First-principles data

Task: estimate the DFT-r2SCAN result for the point defect Sb_{Ti} in C2SiTi (space group P6_3mc) (1 in every 8 substituted).
Answer: theoretical widest band gap in the vicinity of the Fermi level 1.733 eV and theoretical electronic gap between occupied and empty levels 0.000 eV